melt-quenched amorphous InGaZnO4 (quench rate 3 K/ps), 15 O atoms (those within 4 Å of the defect) at an O vacancy holding two H (charge 0; as two H on metals; the missing O was bonded to 2 In, 1 Ga and 1 Zn; nearest metals Ga at 1.7 Å, Zn at 2.0 Å, In at 2.2 Å, In at 2.6 Å and Zn at 3.3 Å)
functional: r²SCAN
remark: not checked against measurements; a learned potential made the glass
mean initial-state O 1s binding-energy shift (relative to the same atoms without the defect): 0.08 eV